First-principles data

At the DD-PBE0 on HSE06 geometries level, a Mn-on-Ga substitution adjacent to a P-on-N substitution (Mn$_\text{Ga}$–P$_\text{N}$) in wurtzite GaN (P6$_3$mc, hexagonal) (charge 0, spin 2, about C3v symmetry, nucleus: Mn with 3 N at 1.99 Å and 1 P at 2.24 Å, part of the defect and with the most spin) (remark: transition-metal guests' couplings missed their lab check; the orbital term is left out, and may be large) shows a ⁵⁵Mn isotropic hyperfine coupling constant of -84.3 MHz and an A$_{aniso}$(⁵⁵Mn) (A∥ = A$_{iso}$ + 2A_aniso) of -27.1 MHz. At the r2SCAN on HSE06 geometries level, a substitutional Au impurity adjacent to an interstitial Mn atom (Au$_\text{Si}$–Mn$_\text{i}$) in diamond cubic Si (Fd$\bar{3}$m, cubic) (charge -1, spin 5/2, about C3v symmetry, nucleus: Mn with 9 Si at 2.50 to 2.76 Å and 1 Au at 2.52 Å, part of the defect and with the most spin) (remark: transition-metal guests' couplings missed their lab check; sensitive to the k-mesh; rough, as it's sensitive to the k-mesh; the orbital term is left out, and may be large) shows a ⁵⁵Mn isotropic hyperfine coupling constant of 14.8 MHz and an A$_{aniso}$(⁵⁵Mn) (A∥ = A$_{iso}$ + 2A_aniso) of -2.61 MHz. At the r2SCAN on HSE06 geometries level, a Mn-on-Sn substitution (Mn$_\text{Sn}$) in rutile SnO$_2$ (P4$_2$/mnm, tetragonal) (charge -1, spin 2, about C2h symmetry, nucleus: Mn with 6 O at 1.95 to 2.12 Å, part of the defect and with the most spin) (remark: transition-metal guests' couplings missed their lab check; the orbital term is left out, and may be large) shows a ⁵⁵Mn isotropic hyperfine coupling constant of -125 MHz and an A$_{aniso}$(⁵⁵Mn) (A∥ = A$_{iso}$ + 2A_aniso) of -30.2 MHz.